DFT results

In(101)/MoB$_2$(10$\bar{1}$4) interface
functional: r2SCAN+rVV10
work of separation W$_{sep}$: 1.85 J/m²
shortest nearest-neighbour distance across the interface: 2.38 angstrom
contact potential difference: -0.753 eV

Hf(10$\bar{1}$0)/TiSi(210) interface
functional: r2SCAN+rVV10
work of separation W$_{sep}$: 3.88 J/m²
shortest nearest-neighbour distance across the interface: 2.63 angstrom
contact potential difference: -0.490 eV

Pnma Sr2Si(100) on Pnma YFeO3(110)
functional: r2SCAN+rVV10
work of separation W$_{sep}$: 1.89 J/m²
shortest nearest-neighbour distance across the interface: 2.32 angstrom
interface dipole Δ: -0.901 eV

P63/mmc Cr2AlC(0001) on Pm-3m CuAu3(111)
functional: r2SCAN+rVV10
work of separation W$_{sep}$: 4.07 J/m²
shortest nearest-neighbour distance across the interface: 2.70 angstrom
contact potential difference: -0.449 eV

Pm-3m SrMg(100) on P63/mmc YCuO2(11-20)
functional: r2SCAN+rVV10
remark: this method failed a lab check: work of separation
work of separation W$_{sep}$: 1.42 J/m²

P21/c La2SiO5(10-1) on P-3m1 MgCl2(0001)
functional: r2SCAN+rVV10
work of separation W$_{sep}$: 0.258 J/m²
shortest nearest-neighbour distance across the interface: 2.99 angstrom
interface dipole Δ: 0.313 eV

hexagonal BN(0001)/Bi$_2$TeO$_6$(111) interface
functional: r2SCAN+rVV10
work of separation W$_{sep}$: 0.322 J/m²
shortest nearest-neighbour distance across the interface: 1.63 angstrom
interface dipole Δ: 0.667 eV

ZnSnP$_2$(110)/InBr(110) interface
functional: r2SCAN+rVV10
work of separation W$_{sep}$: 0.693 J/m²
shortest nearest-neighbour distance across the interface: 2.54 angstrom
interface dipole Δ: 1.12 eV

Sb$_2$Te(0001)/BaNbO$_3$(111) interface
functional: r2SCAN+rVV10
work of separation W$_{sep}$: 1.80 J/m²
shortest nearest-neighbour distance across the interface: 2.68 angstrom
contact potential difference: 0.467 eV

GaP(110)/RbAgO(110) interface
functional: r2SCAN+rVV10
work of separation W$_{sep}$: 0.353 J/m²
shortest nearest-neighbour distance across the interface: 3.01 angstrom
interface dipole Δ: 1.64 eV

P4/mmm FePt(101) on Fm-3m CaTe(100)
functional: r2SCAN+rVV10
remark: this method failed a lab check: work of separation
work of separation W$_{sep}$: 1.43 J/m²

TaB$_2$(10$\bar{1}$2)/ZnIn$_2$Te$_4$(100) interface
functional: r2SCAN+rVV10
remark: this method failed a lab check: work of separation
work of separation W$_{sep}$: 1.80 J/m²

BaSe$_3$(100)/hexagonal CdS(11$\bar{2}$0) interface, fit 3
functional: r2SCAN+rVV10
work of separation W$_{sep}$: 0.514 J/m²
shortest nearest-neighbour distance across the interface: 2.76 angstrom
interface dipole Δ: -0.319 eV

tetragonal PbTiO$_3$(100)/rhombohedral InSe(0001) interface
functional: r2SCAN+rVV10
work of separation W$_{sep}$: 0.346 J/m²
shortest nearest-neighbour distance across the interface: 2.96 angstrom
interface dipole Δ: 0.138 eV

Sb$_2$S$_3$(100)/Sb$_2$Se$_3$(100) interface
functional: r2SCAN+rVV10
work of separation W$_{sep}$: 0.428 J/m²
shortest nearest-neighbour distance across the interface: 3.49 angstrom
interface dipole Δ: 0.117 eV

Sr$_3$Ti$_2$O$_7$(001)/MgTe(11$\bar{2}$0) interface
functional: r2SCAN+rVV10
work of separation W$_{sep}$: 0.661 J/m²
shortest nearest-neighbour distance across the interface: 1.99 angstrom
interface dipole Δ: -3.50 eV